compound & symmetry & system & theory & remark & result & measured \\
\hline
Ag$_4$In & P-6m2, no. 187 & - & DFT (PBEsol) & - & lowest zone-center optical phonon frequency (negative if imaginary) 24.91 cm-1 & - \\
Zn$_5$HgTe$_6$ & P3m1, no. 156 & - & Stillinger-Weber (force field) & - & lowest zone-center optical phonon frequency (negative if imaginary) 23.77 cm-1 & - \\
Pb3SSe2 & P-3m1 & - & DFT (PBE) & - & lowest zone-center optical phonon frequency (negative if imaginary) 39.99 cm-1 & - \\
Pb$_3$SnHf$_2$O$_9$ & P4/mmm, no. 123 & - & MACE-MPA-0 (machine-learned potential) & - & lowest zone-center optical phonon frequency (negative if imaginary) -107.3 cm-1 & - \\
KMnH$_3$ & Pm-3m, no. 221 & - & PET-OMat-S (machine-learned potential) & - & lowest zone-center optical phonon frequency (negative if imaginary) 165.3 cm-1 & - \\
CoPt$_2$Si$_6$ & Immm, no. 71 & - & MACE-MPA-0 (machine-learned potential) & - & lowest zone-center optical phonon frequency (negative if imaginary) 63.61 cm-1 & - \\
HgGaAl$_4$Se$_8$ & F-43m, no. 216 & - & PET-OMat-S (machine-learned potential) & - & lowest zone-center optical phonon frequency (negative if imaginary) 52.20 cm-1 & - \\
cubic gallium nitride & - & under uniaxial strain of +1.5% in the [111] direction & DFT (PBE) & - & lowest zone-center optical phonon frequency (negative if imaginary) 496.2 cm-1; mean clamped-ion dielectric constant 6.229; long-wavelength index of refraction (isotropic average) 2.496 & unstrained GaN (zinc blende, F-43m): electronic permittivity 5.35 (single crystal, 300 K); unstrained GaN (zincblende, F-43m): refractive index 2.5 (at 413 nm) \\
Si$_3$P$_4$ & I-43d, no. 220 & - & DFT-LDA & - & lowest zone-center optical phonon frequency (negative if imaginary) 66.68 cm-1 & - \\
B2 PdIn & - & -1.5% strain along the [001] axis, no transverse cell relaxation & DFT (PBEsol) & - & lowest zone-center optical phonon frequency (negative if imaginary) 150.0 cm-1 & - \\
ZrPtGe & F-43m, no. 216 & - & AM05 & - & lowest zone-center optical phonon frequency (negative if imaginary) 182.9 cm-1 & - \\
NaTl$_2$Bi & Fm-3m, no. 225 & - & DFT (PBEsol) & doubtful: differences from other cells or methods may come from unequal k-meshes, smearings or other settings & lowest zone-center optical phonon frequency (negative if imaginary) 64.72 cm-1 & - \\
cubic strontium fluoride & - & under biaxial strain of -2% in the (110) plane & PET-OMat-S (machine-learned potential) & - & lowest zone-center optical phonon frequency (negative if imaginary) 198.8 cm-1 & - \\
titanium disulfide & P-3m1, no. 164 & +1.5% (0001) biaxial strain, out-of-plane dimension fixed & PBE+D3(BJ) & - & lowest zone-center optical phonon frequency (negative if imaginary) 147.6 cm-1 & - \\
potassium magnesium hydride & Pm-3m, no. 221 & under biaxial strain of -0.75% in the (001) plane & SevenNet-l3i5 (machine-learned potential) & - & lowest zone-center optical phonon frequency (negative if imaginary) 174.5 cm-1 & - \\
KYSn$_2$O$_6$ & I-42m, no. 121 & - & MACE-MPA-0 (machine-learned potential) & - & lowest zone-center optical phonon frequency (negative if imaginary) -171.9 cm-1 & - \\